formula, symmetry, system, measured, method, remark, result
aqueous In-P scission with OH⁻ as the etching species (In(OH)2(H2O)-PH2 cluster for InP), -, "3 further explicit waters, etchant at 1 mol/L, hydrolysis", -, ωB97M-V/C-PCM//B3LYP-D4, "this method missed its lab check; the metal has fewer neighbors than in many solids, so may react far more easily than its film; the metal may hold too few waters; ωB97M-V's barriers on metals are below measured ones", maximum Gibbs energy rise from the reactants or any minimum to a later transition state at 25 °C 127.1 kJ mol⁻¹; decadic logarithm of the Eyring–Polanyi rate per bond in s⁻¹ at 25 °C with etchant at 1 mol dm⁻³ -9.5
reaction chain-C6* → CCCCC* + C* on Ni/Si-terminated NiSi(111), -, chain-C6: a chain of bare carbon atoms, -, rev-vdW-DF2, not checked against measurements; the surface itself rearranges, "energy change of the surface reaction, each species adsorbed on its own 0.12 eV"
gas-phase electron-impact dissociative ionization e + IrOI → IrO⁺ + I + 2e, -, -, -, PBE0-D3(BJ)//ωB97X-D3(BJ), not checked against measurements; a ground state's spin is unsure, thermochemical threshold at 0 K 12.09 eV
Os, #194, -, "cohesive energy = 8.11 eV per atom (hcp, 298.15 K)", RPBE, -, crystal binding energy relative to isolated atoms 7.60 eV atom⁻¹
the gas-phase dissociative electron attachment e⁻ + SiMe2F → SiMe2⁻ + F, -, -, -, ωB97M-V//ωB97X-D3(BJ), not checked against measurements, thermochemical threshold at 0 K 5.06 eV
ScAl7N8, Cm, "La on Al's site, an ordered alloy, on the 2a site with 4 N neighbours at a mean 1.91 Å", -, DD-RSH-CAM, -, full width at half maximum of the emission band at 300 K for electron capture at charge +1 0.59 eV
interstitial H atom near the interface of Al2O3 with Al0.25Ga0.75N(0001), -, "4.6 Å into the Al0.25Ga0.75N from interface 1, the Ga face, (0001), of Al0.25Ga0.75N against Al2O3, bonded to 1 N at charge +1, bonded to 1 Al + 2 Ga at charge -1, Fermi level at the VBM of Al0.25Ga0.75N, against H2 molecules", -, HISS, one site in one model; its depth differs with its charge; not checked against measurements, ΔH_f (q = -1) 5.50 eV
Ru, #194, "open step edge parallel to [1-100] between (0001) terraces, unreconstructed, one layer high, from the vicinal (1 1 -2 14) surface with terraces 9.4 Å wide, mean of two alternating steps", -, r2SCAN+rVV10 on rescaled PBEsol geometries, such dipoles came out smaller than the few measured ones, dipole moment per step-edge period μ_step (positive for a work function decrease) 0.404 D
the Σ67 (776)[1-10] symmetric tilt grain boundary in bcc W, -, -, -, DFT (r2SCAN), this method missed its lab check, grain boundary energy (γ_gb) 2.722 J m-2; excess volume per unit area 0.33 angstrom
pristine (100) surface of TiN, -, "reaction [CHO2]* + Ru(tmm)(CO)3 → [CHO2]Ru(tmm)(CO)2* + CO (Ru(tmm)(CO)3 = tricarbonyl(trimethylenemethane)ruthenium) at a full inhibitor layer of HCOOH (bound by HCOOH → CHO2* + ½ H2; 5.6 per nm²), less one molecule per cell,, 1.78 nm² cell, gas at 10 Pa", -, transition-state theory on r2SCAN+rVV10, not checked against measurements; with estimated vibrations, "Arrhenius activation energy of the surface reaction starting from the adsorbed state at 250 °C 2.01 eV; log₁₀ of the Arrhenius prefactor for the surface reaction starting from the adsorbed state, in s⁻¹, at 250 °C 13.1; log k (base 10, k in s⁻¹) for the surface reaction from the adsorbed state at 250 °C -6.3; base-10 logarithm of the reverse rate coefficient in s⁻¹ at 250 °C 9.2; Arrhenius-form activation energy for release of the gaseous product from the surface at 250 °C 0.58 eV; log10 of the prefactor of desorption of the gaseous product in s⁻¹ at 250 °C 15.8"
process H2O2 + Hf(OH)3(OHfF(OH)2) → HfF(OH)2(OOH) + Hf(OH)4 in the aqueous phase, -, "undissociated molecules at 1 mol/L in pure water, no explicit solvent", -, DLPNO-CCSD(T)/CBS//B3LYP-D4 plus ωB97M-V/SMD solvation, checked against only a few measurements, change in Gibbs energy on reaction at 25 °C 5.6 kJ mol⁻¹
4H-SiC, P63mc, "interstitial C, 4H polytype, charge 0, Cs symmetry, local vibrational mode: the highest of 4, mainly a stretch of C-C", -, RPBE at r2SCAN's lattice, the ground state's spin is unsure, vibrational frequency in the harmonic approximation 1456 1/cm
monoclinic HfO2, -, "barium–hydrogen defect pair (Ba_Hf–H_i), charge -3, C1 symmetry, local vibrational mode: the 2nd highest of 3", -, RPBE at r2SCAN's lattice, may depend on the cell's size and k-points, vibrational frequency in the harmonic approximation 1288 1/cm
gas-phase reaction CH2NH → HCN + H2, -, -, -, rev-vdW-DF2//PBE0-D3(BJ), the same calculation in ωB97M-V missed its lab check on main-group barriers, activation enthalpy at 298 K (one step) 369.0 kJ mol⁻¹
Al on a Ru site at the Σ7 (321)[-111] symmetric tilt grain boundary of CsCl-structured RuAl, -, one antisite atom per 1.00 nm², -, DFT (r2SCAN), not checked against measurements; the host has moments that may be an artifact, "E_seg(free surface) − E_seg(interface) per antisite atom in the Rice-Wang model, with E_seg negative if bound and the most stable site on either fracture surface -1.05 eV; change in the work of separation per unit area, antisite atom at its most stable site on either fracture surface -0.17 J m-2; ΔE_seg^s, bulk RuAl substitutional site → most stable site on either fracture surface, antisite atom (negative if segregation is favored) -1.65 eV"
N1 Ta1, #187, migration of the ruthenium interstitial, -, RPBE on r2SCAN geometries, not checked against measurements, "activation energy for migration within the (001) plane 1.95 eV; upper bound on the migration barrier for three-dimensional diffusion 3.31 eV; formation energy of the highest transition state for Ru migration, referenced to bulk Ru 12.75 eV"
single Re atom on freestanding graphene with a four-atom vacancy (one C atom and its three neighbours missing), -, -, -, RPBE on r2SCAN+rVV10 geometries, the same calculation in r2SCAN+rVV10 missed its lab check, energy at the most stable site relative to an adatom on the pristine sheet -5.31 eV
"wz-AlN:Zn,Si with 16.7% Zn and 16.7% Si as percentages of all cation sites", -, "(0001) film at -3% biaxial strain, one quasi-random Al32Zn8Si8N48 cell, single domain", -, r2SCAN+rVV10, not checked against measurements, "piezoelectric constant e33 0.75 C/m2; piezoelectric constant e31 -0.73 C/m2; piezoelectric constant e15 -0.53 C/m2; e31,f piezoelectric coefficient of a substrate-clamped film -0.92 C/m2"
amorphous indium gallium zinc oxide with an atomic ratio of In:Ga:Zn = 3:1:1, -, "O atom (bonded to 3 In and 1 Zn; 3.48 Å from the defect) at an O vacancy (charge +2; the missing O was bonded to 2 In and 2 Zn; nearest metals In at 2.2 Å, In at 2.3 Å, Zn at 2.4 Å, Zn at 2.8 Å and Zn at 3.0 Å)", -, HSE06 on r2SCAN geometries, "such values missed their lab check; a learned potential made the glass; the sign means little, as η is near 1", oxygen-17 quadrupolar coupling C_Q 1.48 MHz
amorphous indium gallium zinc oxide with an atomic ratio of In:Ga:Zn = 1:3:2, -, "O atom (bonded to 2 In and 1 Zn at 1.89 to 2.18 Å), defect-free, quenched sample 1", -, r2SCAN with semicore states, such values missed their lab check; a learned potential made the glass, oxygen-17 quadrupolar coupling C_Q -2.12 MHz
a-InGaZnO4 (cooling rate 3 K/ps), -, "In atom (bonded to 6 O; 3.90 Å from the defect) (the higher in coupling of 2 such) at an O vacancy holding one H (charge -1; as H on metal; the missing O was bonded to 1 In, 1 Ga and 1 Zn; nearest metals In at 1.7 Å, Ga at 1.8 Å, Zn at 2.1 Å, Zn at 2.8 Å and Ga at 3.1 Å)", -, LAK on r2SCAN geometries, "such values missed their lab check, which had only other elements; a learned potential made the glass; metals trap two of the electrons, and in HSE06 such forms are almost never as stable as charge +1", ¹¹⁵In NMR quadrupolar coupling parameter C_Q 220 MHz
defect complex of an oxygen vacancy and an added nitrogen atom near the a-Al2O3/a-In3GaZn2O8 heterointerface, -, 0.6 Å into the amorphous In3GaZn2O8 from interface 2, -, hybrid DFT (HSE06), one site in one model; this method missed its lab check, "A_iso(14N) of the atom with the highest spin population, q = +2 36.2 MHz"
neutral Sc atom interacting with a neutral Ba atom in vacuum, -, lowest electronic state found, -, scalar-relativistic r2SCAN, -, ΔE from the lowest to the next-lowest electronic configuration found at R = 1.2 Å 0.56 eV; ΔE from the lowest to the next-lowest electronic configuration found at R = 1.4 Å 0.33 eV; ΔE from the lowest to the next-lowest electronic configuration found at R = 1.5 Å 0.22 eV; ΔE from the lowest to the next-lowest electronic configuration found at R = 1.6 Å 0.49 eV; ΔE from the lowest to the next-lowest electronic configuration found at R = 1.8 Å 0.65 eV; ΔE from the lowest to the next-lowest electronic configuration found at R = 2 Å 0.34 eV
single H substituting for one O in amorphous Ga–Zn oxide of composition Ga:Zn = 2:1, -, "charge +1, with H bonded to Ga at 1.69 Å, Ga at 1.81 Å, and 2.74 Å from the nearest O", -, DFT (r2SCAN), a learned potential made the glass; this method's wavenumbers just missed their lab check, frequency of the highest harmonic H mode 1594 1/cm; Q_B(H) -0.46 e
V_O near the m-HfO2(001)/a-SiO2 interface, -, "3.4 Å into the monoclinic HfO2 from interface 1, at a site bonded to 3 Hf, Fermi level at the VBM of monoclinic HfO2, against O2 molecules", -, hybrid DFT (HSE06), one site in one model; not checked against measurements, ΔH_f (q = 0) 6.45 eV; ΔH_f (q = -1) 11.89 eV; ΔH_f (q = -2) 17.07 eV
a-InZnO (In:Zn = 5:1), -, "O atom (bonded to 3 In; 2.92 Å from the defect) (the lower in shift of 2 such) at interstitial H (charge -1; as H on metal; nearest metals In at 1.8 Å, In at 2.6 Å, In at 2.7 Å, In at 3.0 Å and In at 3.1 Å)", -, DFT (r2SCAN), "not checked against measurements; a learned potential made the glass; usually not the lowest form at this charge; without the cell's charged background, about 0.2 eV higher per unit of positive charge; with the core hole its sign may differ", O 1s BE shift (initial state only) vs. mean O BE of the defect-free film -0.58 eV; initial-state O 1s core-level shift (CLS) from the same atom's binding energy in the pristine structure -0.23 eV
reaction Ru(acac)2* + H* → Ru(acac)* + Hacac* on Ru/Si-terminated CsCl-type RuSi(110), -, "Hacac: acetylacetone (enol), acac: acetylacetonate", -, optB88-vdW//rev-vdW-DF2, "the same calculation in rev-vdW-DF2 missed its lab check; the surface itself rearranges; the barrier may be too low, as DFT didn't follow the whole path; DFT didn't follow the whole path", E_a relative to separately adsorbed reactants 1.20 eV
gaseous InCl(OH)2, -, name: chlorodihydroxoindium, -, binary-encounter-Bethe (BEB) theory on Hartree-Fock orbitals with an ωB97M-V threshold, not checked against measurements, total electron-impact ionization cross section Q_ion(12 eV) 0.0397 Å²; total electron-impact ionization cross section Q_ion(15 eV) 0.824 Å²; total electron-impact ionization cross section Q_ion(20 eV) 2.86 Å²; total electron-impact ionization cross section Q_ion(30 eV) 5.81 Å²; total electron-impact ionization cross section Q_ion(50 eV) 8.75 Å²; total electron-impact ionization cross section Q_ion(70 eV) 9.70 Å²
CH3* on Si-terminated HfSi(210) (cell axes b < c < a), -, -, -, rev-vdW-DF2, -, "d(C_ads–Si_surf), shortest 2.04 angstrom; d(C_ads–Hf_surf), shortest 2.69 angstrom; d(H_ads–Hf_surf), shortest 2.25 angstrom; longest C-H bond length in the adsorbate 1.13 angstrom"
single interstitial Bi atom in a-Al2O3, -, "charge 0, mean over cells' lowest sites", -, DFT (r2SCAN), this method missed its lab check; a learned potential made the glass, nearest-neighbor distance of Bi 2.25 angstrom
neutral F atom interacting with a neutral Se atom in vacuum, -, "lowest electronic state found, spin-unrestricted", -, scalar-relativistic r2SCAN, -, spin-squared expectation value ⟨S²⟩ at 1 Å 0.76; spin-squared expectation value ⟨S²⟩ at 1.1 Å 0.76; spin-squared expectation value ⟨S²⟩ at 1.2 Å 0.76; spin-squared expectation value ⟨S²⟩ at 1.3 Å 0.76; spin-squared expectation value ⟨S²⟩ at 1.4 Å 0.76; spin-squared expectation value ⟨S²⟩ at 1.5 Å 0.75
"Al2O3 (amorphous, 7.2 surface OH per nm²)", -, "F atom (bonded to Al of the surface) of intact adsorbed SF4, coverage 0.90 per nm²", -, HSE06 ΔSCF on r2SCAN+rVV10 geometries, "its lab check passed, but had no case like this; one small patch, and a learned potential made the glass; the surface is metastable, as it has a lower form; partly dissociated, with a bond stretched by over 18%; at best metastable, as a reacted form is lower", F 1s XPS binding energy referred to the vacuum level of the surface before adsorption and calibrated to a single measured peak 690.60 eV